Within HSE06, Si on Ga's site with added H near the interface of amorphous Al2O3 on β-Ga2O3(-201) (at a depth of 2.3 Å inside the β-Ga2O3, measured from interface 1) (remark: one site in one model; shallow levels aren't counted; its depth differs with its charge) is found to have a stable charge across the gap of β-Ga2O3 of 2 e.